First-principles data

## monoclinic Y2RhSi2 (C2/m, monoclinic), Pt replacing Rh, substitution level 1/6
WC results
density of states within about 0.4 eV of the Fermi level: 0.624 states/eV per atom

## D022 VAl3, Au replacing Al (site 2 of 2), substitution level 1/27
r²SCAN+rVV10 results
density of states within about 0.4 eV of the Fermi level: 0.348 states/eV per atom

## HgI2, Al substituting for Hg in a sheet, 1 in 8
LDA results
remark: doubtful
work function: 4.9 eV

## (001) perovskite YRuO3 surface, 7.7 Å thick film
r²SCAN results
surface energy: 1.6 J/m2

## (11-20) trigonal KScSe2 surface (P-3m1, trigonal), 13.7 Å thick film
r²SCAN results
electron affinity: 2.8 eV

## monoclinic WV3SeTe7 (Cm, monoclinic)
r²SCAN results
density of states within about 0.4 eV of the Fermi level: 0.272 states/eV per atom
spin polarisation near the Fermi level: 33.41 %
largest spin moment on one atom: 1.262 μB

## Al5GaP4As2 (Cm)
MACE-MPA-0 (machine-learned potential) results
formation energy: -0.5 eV/atom

## tetragonal Ca2Pt4CuGe3 (P-4m2, tetragonal), neutral Ge vacancy defect (5-fold site), periodic cell with 30 atoms
r²SCAN+SOC results
density of states within about 0.4 eV of the Fermi level: 0.455 states/eV per atom

## orthorhombic B3AlSb3As (Pmm2, orthorhombic)
MACE-MPA-0 (machine-learned potential) results
volume: 20 Å³/atom

## Mg3Pd (P63cm), neutral O interstitial, 24-atom cell
r²SCAN+D3(BJ)-ATM results
density of states within about 0.4 eV of the Fermi level: 0.365 states/eV per atom

## (010) monoclinic GaAlPSb surface (Cm, monoclinic), 6.1 Å thick film
HISS results
ionization energy: 5.7 eV

## orthorhombic Sr2Ir4InSb3 (C222, orthorhombic)
SOGGA11 results
density of states within about 0.4 eV of the Fermi level: 0.551 states/eV per atom

## monoclinic AsSe2 (C2/m, monoclinic), 2D sheet, 2 monolayers
optB88-vdW results
remark: doubtful
electron affinity: 4.3 eV

## tetragonal NbWCr2 (P4/mmm, tetragonal), Mo replacing W, substitution level 1/8
SevenNet-l3i5 (machine-learned potential) results
substitution energy: 0.0 eV

## scheelite-type SrMoO4 (I4_1/a, tetragonal)
HSE06 results
hole mass (harmonic mean over directions): 2.575 m_e

## (10-10) trigonal CoAl5 surface (P-3m1, trigonal), 4.9 Å thick film
r²SCAN results
work function: 4.2 eV